Computed values

Formula  Method  Bond length r(Si–F) (reactant 1, reacting bond) [Å]  Mayer bond index for the Si-F bond that reacts in the first reactant  Si Hirshfeld charge (first reactant) [e]  Length of the reacting H–Br bond in the second reactant [Å]  Mayer bond order in reactant 2 of the H–Br bond involved in the reaction
the gas-phase protolysis SiF4 + HBr → SiBrF3 + HF  ωB97X-D3(BJ)  1.57  1.20  0.69  1.42  0.99